DFT results

oxygen vacancy near the a-HfO2/a-InGaZn4O7 interface, 0.6 Å into the amorphous InGaZn4O7 from interface 1, total charge +2, reaction: H in the O vacancy + H on a nearby anion → the vacancy + H2
functional: DFT (r2SCAN)
remark: one path at one site in one model; may include a change elsewhere in the stack; not checked against measurements
energy barrier from the initial state to the transition state: 0.77 eV

near-interfacial regular In-O bond in model 2 of the amorphous SiO2/InGaZnO4 stack, both layers being amorphous, 0.4 Å into the amorphous SiO2 from interface 1, total charge 0, reaction: In-O + H2O → In-OH + H-O
functional: DFT (r2SCAN)
remark: one path at one site in one model; the bonds that change differ from those named; an end point may not be fully relaxed; the start differs between HSE06 and r2SCAN; not checked against measurements
energy barrier from the initial state to the transition state: 1.46 eV

a Ge dangling bond (backed by two Ge and one O) near the interface of Al2O3 on Ge(001), 0.3 Å into the Ge from interface 2, the lower (001) face of Ge against Al2O3, total charge 0, reaction: Ge• + H2 → Ge-H + H
functional: hybrid DFT (HSE06)
remark: one path at one site in one model; the released atom ends up bonded, not free; an end point may not be fully relaxed; more than one step, with one saddle converged; the path dips below its start; not checked against measurements
energy barrier from the initial state to the transition state: 0.94 eV

N dangling bond (backed by two Si) near the interface of Si3N4 on the polar faces of GaN, 2.7 Å into the amorphous Si3N4 from interface 1, the Ga face, (0001), of GaN against Si3N4, total charge 0, reaction: N-H + H′2 → N-H′ + HH′
functional: r2SCAN+rVV10
remark: one path at one site in one model; the bonds that change differ from those named; more than one step, with one saddle converged; not checked against measurements
energy barrier from the initial state to the transition state: 0.20 eV
reverse reaction barrier: 1.29 eV

regular O atom near the interface of amorphous Al2O3 on ZnO(11-20), 3.1 Å into the amorphous Al2O3 from interface 1, total charge +1, reaction: O-H → H on another O, sought towards the channel's middle
functional: hybrid DFT (HSE06)
remark: one path at one site in one model; not checked against measurements
energy barrier from the initial state to the transition state: 1.15 eV
reverse reaction barrier: 0.76 eV
energy difference between final and initial states, E_f − E_i: 0.38 eV

SiO2/Si(001) interface (model 2), Si dangling bond (backed by three Si, a centre of the Pb family) near the interface, 1.2 Å into the Si from interface 2, total charge 0, reaction: Si-H + HF → Si-F + H2
functional: r2SCAN+rVV10
remark: one path at one site in one model; not checked against measurements
energy barrier from the initial state to the transition state: 1.57 eV

an O vacancy near the interface of monoclinic HfO2(001) on amorphous SiO2, 5.9 Å into the monoclinic HfO2 from interface 1, total charge +1, reaction: H in the O vacancy → the vacancy + H on a nearby anion
functional: HISS
remark: one path at one site in one model; not checked against measurements
energy barrier from the initial state to the transition state: 3.09 eV
reverse reaction barrier: 0.08 eV
energy difference between final and initial states, E_f − E_i: 3.00 eV

oxygen vacancy near the a-Al2O3/a-InGaZn4O7 interface, 0.4 Å into the amorphous Al2O3 from interface 2, total charge +1, reaction: H in the O vacancy → the vacancy + H on a nearby anion
functional: hybrid DFT (HSE06)
remark: one path at one site in one model; not checked against measurements
energy barrier from the initial state to the transition state: 1.29 eV
reverse reaction barrier: 0.75 eV
energy difference between final and initial states, E_f − E_i: 0.54 eV

an O vacancy near the interface of amorphous Al2O3 on amorphous In3GaZn2O8, 2.1 Å into the amorphous Al2O3 from interface 2, total charge +1, reaction: H in the O vacancy → the vacancy + H on a nearby anion
functional: hybrid DFT (HSE06)
remark: one path at one site in one model; not checked against measurements
energy barrier from the initial state to the transition state: 2.89 eV

near-interface Si dangling bond backed by three C, SiO2 on 4H-SiC(1-100), 0.2 Å into the 4H-SiC from interface 1, total charge 0, reaction: Si• + H2 → Si-H + H
functional: HISS
remark: one path at one site in one model; a doubtful saddle; no saddle lies above both ends; the same calculation in HSE06 missed its lab check
energy barrier from the initial state to the transition state: 0.91 eV

regular Si-Ge bond near the interface of SiO2 on Ge(001), 0.2 Å into the amorphous SiO2 from interface 2, total charge 0, reaction: Si-Ge + H2 → Si-H + H-Ge
functional: hybrid DFT (HSE06)
remark: one path at one site in one model; the reactants have a lower arrangement; not checked against measurements
energy barrier from the initial state to the transition state: 2.14 eV
energy difference between final and initial states, E_f − E_i: 0.83 eV

unsaturated bond on a Ge atom bonded to three other Ge atoms, close to the interface of GeO2 on Ge(001), model 2, 2.3 Å into the Ge from interface 1, total charge 0, reaction: Ge• + H2 → Ge-H + H
functional: hybrid DFT (HSE06)
remark: one path at one site in one model; the released atom ends up bonded, not free; not checked against measurements
energy barrier from the initial state to the transition state: 1.11 eV

regular O atom near the a-HfO2/a-InGa3Zn2O8 interface, 4.1 Å into the amorphous InGa3Zn2O8 from interface 1, total charge +1, reaction: O-H → H on another O, sought towards the channel's middle
functional: HISS
remark: one path at one site in one model; not checked against measurements
energy barrier from the initial state to the transition state: 0.34 eV
reverse reaction barrier: 0.15 eV
energy difference between final and initial states, E_f − E_i: 0.19 eV

Si4O5N2 on (001)-oriented Si, Si dangling bond (backed by three Si, a model of the Pb1 centre) near the interface, 1.0 Å into the Si from interface 2, total charge 0, reaction: Si-H + H2O → Si-OH + H2
functional: r2SCAN+rVV10
remark: one path at one site in one model; the bonds that change differ from those named; not checked against measurements
energy barrier from the initial state to the transition state: 2.09 eV

dangling bond of O3≡Si• type near the SiO2/Si0.75Ge0.25(001) interface (Si0.75Ge0.25 strained to Si), 3.6 Å into the amorphous SiO2 from interface 2, total charge 0, reaction: Si-F + H2O → Si-OH + HF
functional: RPBE
remark: one path at one site in one model; not checked against measurements
energy barrier from the initial state to the transition state: 1.24 eV

an O vacancy near the interface of amorphous ZrO2 on amorphous SiO2, 0.3 Å into the amorphous ZrO2 from interface 1, total charge +2, reaction: H in the O vacancy + H on a nearby anion → the vacancy + H2
functional: DFT (r2SCAN)
remark: one path at one site in one model; the reactants have a lower arrangement; not checked against measurements
energy barrier from the initial state to the transition state: 1.69 eV
energy difference between final and initial states, E_f − E_i: 0.06 eV